Computed values

| Crystal | Space group | Method | Calculated energy gap [eV] |
|---|---|---|---|
| ordered BiInS0.5Te2.5 | P2/m, No. 10 | HSE06+D3(BJ) | 0.00 |
| Cu3Sr2O5 | Immm, No. 71 | v2-sregTM | 0.00 |